First-principles data

clean Si(100)-p(2×2) surface with asymmetric dimers, Sn atom (in C6H18N3Sn; bonded to 3 N) of reacted Sn(NMe2)4 (split into C6H18N3Sn (on Si) and C2H6N (on Si)), surface concentration Γ = 0.85 nm⁻² by r2SCAN on r2SCAN+rVV10 geometries (remark: other products may be lower) => initial-state Bader charge of Sn (no core hole) 1.18 e, net Bader charge of the core-ionized tin atom, core-hole charge included 1.45 e, number of electrons gained by the adsorbate on core-hole formation from Bader analysis, which overestimates the charge transfer 0.30
(101) surface of α-cristobalite SiO2 with a single-silanol density of 4.9 nm⁻², Sn atom (in C4H14N3Sn; bonded to 3 N, and to O of the surface) of the adsorbed product of the step O-Sn(NMe2)3* + NH3 → O-Sn(NH2)(NMe2)2* + HNMe2 (earlier: Sn(NMe2)4 binds at O-H and loses NMe2 as HNMe2), surface concentration Γ = 0.61 nm⁻² by r2SCAN on r2SCAN+rVV10 geometries (remark: the product may have lower forms) => initial-state Bader charge of Sn (no core hole) 2.17 e, net Bader charge of the core-ionized tin atom, core-hole charge included 2.41 e, number of electrons gained by the adsorbate on core-hole formation from Bader analysis, which overestimates the charge transfer 0.17
α-SnO (P4/nmm), interstitial H next to interstitial H, charge 0, atom: Sn with 4 O at 2.20 Å, 2.3 Å from the defect by r2SCAN => ground-state partial charge on tin from Bader analysis 1.38 e, shift in the QTAIM atomic charge of Sn from its value in the defect-free crystal 0.06 e
gallium arsenide (F-43m), Sn_Ga at the ISF on the (111) plane, net charge +1 e by r2SCAN (VASP) => Bader charge on Sn at the site closest to the fault plane 0.8 e, minimum Sn–As separation for the site nearest the fault plane 2.602 angstrom, Sn off-site displacement (site nearest the fault plane) 0.00 angstrom, QTAIM charge of Sn at a site remote from the fault 0.8 e, distance from Sn to its nearest As neighbor in the bulk-like region far from the fault 2.599 angstrom, Sn off-site displacement (far from the fault plane) 0.00 angstrom
single Sn atom on free-standing graphene with a C monovacancy, where the adatom comes to rest by r2SCAN+rVV10 => Sn Bader charge 1.01 e, Hirshfeld magnetic moment of Sn 0.00 μ_B, N↑ − N↓ 0 μ_B, shortest Sn-C distance 2.12 angstrom
titanium disilicide (Fddd), tin diffusing by the vacancy mechanism, substituting for Si, as a complex with a vacant Si site, axes ordered a < b < c by r2SCAN => Bader charge on Sn in the most stable configuration -0.28 e, μ(Sn) in the lowest-energy state 0.0 μ_B, relaxation volume in the lowest-energy state 9.1 Å^3, closest Sn-Ti contact in the lowest-energy structure 2.63 angstrom, closest Sn-Si contact in the lowest-energy structure 2.74 angstrom
gallium nitride (P6_3mc), Sn substituting for Ga at the I1 intrinsic stacking fault on (0001), net charge +1 e by r2SCAN => Bader charge on Sn at the site closest to the fault plane 2.05 e, distance between tin and its closest atom, for Sn on the site nearest the fault plane 2.042 angstrom, QTAIM charge of Sn at a site remote from the fault 2.05 e, nearest-neighbor distance of Sn far from the fault 2.043 angstrom
O/TiN(111) (1 ML in bulk-continuation N sites, 1/3 of the O present as OH), Sn atom (in C6H20N3Sn, which has no bond to the surface; bonded to 3 N) of reacted Sn(NMe2)4 (split into C6H20N3Sn (with H2 from the slab, with no bond to the surface) and C2H7N (with H from the slab, with no bond to the surface)), surface concentration Γ = 1.08 nm⁻² by r2SCAN on r2SCAN+rVV10 geometries (remark: an idealized termination; other products may be lower; the hole is probably overscreened in this small cell; a charge-transfer final state, so the main line may lie higher) => net Bader charge of the core-ionized tin atom, core-hole charge included 1.41 e, number of electrons gained by the adsorbate on core-hole formation from Bader analysis, which overestimates the charge transfer 0.60